Computed values

r2SCAN meta-GGA predicts that C$_{4}$N$_{3}$Na (No. 167) has a high-frequency dielectric constant ε$_{∞}$ of 2.66, a lowest optical phonon frequency ω$_{opt}$(Γ) of 91 cm^-1 and an ω$_{max}$(Γ) with LO–TO splitting of 2283 cm^-1.
r2SCAN meta-GGA gives Cu$_{2}$HgI$_{4}$ (No. 121) an optical dielectric constant calculated with r2SCAN of 6.55.
r²SCAN+rVV10 gives KLaTe$_{4}$ (No. 125) a cell volume per atom of 35.6 A^3/atom.
r2SCAN meta-GGA predicts that Cr$_{3}$Cs$_{2}$NpO$_{12}$ (No. 146) has a theoretical smallest direct band-gap energy E$_{g}$,dir of 1.40 eV.